DFT results

compound	symmetry	functional	Re(ε) at 633 nm	Im(ε) at 633 nm
tetragonal TmRu4B4	I41/acd	DFT-r2SCAN	6.6	29